Computed values

Formula	Space group	System	Theory	Remark	Defect formation energy [eV]
HfZr₂TiO₈	No. 82	neutral oxygen vacancy defect (3-fold site), 24-atom cell, from the pure elements	DFT (PBE)	-	5.78
ordered CdSe₀.₅Te₀.₅	No. 115	neutral selenium vacancy defect, 32-atom cell, from the pure elements	DFT (LDA)	doubtful: it includes the strain energy of another functional's geometry	2.97
InGa₅As₂Sb₄	No. 156	neutral antimony vacancy defect (site 4 of 4), 36-atom cell, from the pure elements	PET-OMat-S (machine-learned potential)	-	2.49
ordered Mg₀.₅Zn₀.₅O	No. 31	neutral zinc self-interstitial, 32-atom cell, from the pure elements	DFT (PBE)	-	3.61
HfPdSi	Pnma	neutral Si interstitial, 24-atom cell, from the pure elements	DFT (PBEsol)	doubtful: it includes the strain energy of another functional's geometry	3.57
HfZrCN	No. 123	neutral nitrogen self-interstitial, 32-atom cell, from the pure elements	PET-OMat-S (machine-learned potential)	-	2.91
Ga5AlP6	P3m1	neutral Ga vacancy (site 1 of 5), 48-atom cell, from the pure elements	DFT (PBE)	doubtful	4.09
TiNbAlC	No. 164	neutral carbon self-interstitial, 32-atom cell, from the pure elements	LAK	doubtful: it includes the strain energy of another functional's geometry	1.83
TiMoS₂Se₂	No. 187	neutral antisite molybdenum on the titanium sublattice, 24-atom cell, from the pure elements	r2SCAN+D3(BJ)	-	1.95
MgCdZnTe₃	No. 156	neutral tellurium vacancy defect (next to 4 Mg), 48-atom cell, from the pure elements	DFT (LDA)	doubtful: it includes the strain energy of another functional's geometry	3.74
Ti₅CN₄	No. 12	neutral titanium vacancy defect (next to 2 C and 4 N), 30-atom cell, from the pure elements	DFT (r2SCAN)	-	4.28
ScGe2SbTe5	P3m1	neutral Ge-on-Te antisite (next to 3 Sc), 36-atom cell, from the pure elements	DFT (PBEsol)	doubtful: it includes the strain energy of another functional's geometry	3.15